| compound | space group | case | experimental value | method | remark | mean electron mass [m_e] |
|---|---|---|---|---|---|---|
| KTaO3 | No. 65 | - | KTaO3 (phase not stated): electron mass 0.8 m_e (n-type, slightly oxygen-deficient, from transport, transport measurements) | N12-SX | - | 0.49 |
| Al4ZrGeS10 | No. 38 | - | - | r2SCAN meta-GGA | doubtful | 0.91 |
| KTlI2 | No. 166 | at 6 GPa | - | r2SCAN meta-GGA | - | 0.66 |
| Ba3ScAlO6 | No. 65 | - | - | r2SCAN meta-GGA | - | 0.96 |
| In2Al2SbAs3 | P3m1 | - | - | r2SCAN meta-GGA | - | 0.07 |
| SrMg3SnN4 | Cm | - | - | DFT (PBEsol) | - | 0.17 |
| In2WO6 | No. 12 | constrained to the Bi2WO6 lattice | - | DFT (PBEsol) | - | 0.23 |
| PbSrBiSbO6 | No. 216 | - | - | r2SCAN meta-GGA | - | 0.35 |
| In4AlP5 | No. 119 | - | - | r2SCAN meta-GGA | - | 0.12 |
| SnGeO3 | R-3 | +1% uniaxial strain along [11-20] | - | rev-vdW-DF2 | doubtful | 0.90 |
| C6H8F4Hg2N2 | P-1 | - | - | r²SCAN+D3(BJ) | doubtful: two programs disagree under rVV10 | 1.35 |
| AlSiSbN4 | R3 | - | - | DFT-LDA | - | 0.44 |
| SrYAgSe3 | No. 63 | (100) in-plane biaxial strain of +1.5%, no out-of-plane cell relaxation | - | r2SCAN meta-GGA | - | 0.69 |
| Ag2BiGaSe4 | No. 2 | P-1 atomic arrangement | - | WC | - | 0.28 |
| C18H12P4 | P-1 | - | - | BEEF-vdW | - | 1.21 |
| ZnGa2SSe3 | No. 1 | - | - | r2SCAN meta-GGA | - | 0.18 |
| CCl2F3I | No. 64 | +1.2% strain applied along the [001] axis | - | r²SCAN+D3(BJ) | doubtful | 3.18 |
| C4H10N2O4 | Pccn | +2% biaxial strain in the (010) plane | - | HSE06+D3(BJ) | - | 2.74 |
| In2S3 | Cc | -4.5% uniaxial strain along [010] | - | PBEsol+D3 | - | 0.22 |
| C7H6N4Te | No. 2 | - | - | r²SCAN+D3(BJ) | doubtful: the cell isn't fully relaxed | 3.61 |
| BaAu2SiS3Se | C2 | C2 order with 50% unlike pairs | - | BEEF-vdW | - | 0.33 |
| PdGeTe3 | No. 12 | - | - | r²SCAN+rVV10 | doubtful: the gap is so narrow that the bands may be inverted | 0.25 |
| BaScAuTe3 | No. 63 | - | - | AK13 | doubtful | 1.18 |
| Ba2ScNbO6 | No. 38 | - | - | DFT-LDA | doubtful | 1.04 |
| Ba2HfZrF12 | C222 | - | - | r2SCAN meta-GGA | doubtful | 8.38 |
| B2PN | No. 122 | - | - | GLLB-SC | doubtful | 0.35 |
| Ca3Y3As2PS3 | Cm | - | - | r²SCAN+D3(BJ) | doubtful | 0.30 |
| CaB2GeO6 | No. 148 | - | - | HSE06 hybrid DFT | - | 1.22 |
| Sr2Pb3O8 | No. 12 | - | - | DFT (PBEsol) | - | 0.35 |
| AlB4N5 | I-4m2 | -1.5% biaxial strain in the (100) plane | - | TASK | - | 0.47 |
| HfMo2Se8 | No. 164 | - | - | HSE06+D3(BJ) | - | 0.66 |
| HfO2 | No. 205 | - | - | MS2 | - | 0.66 |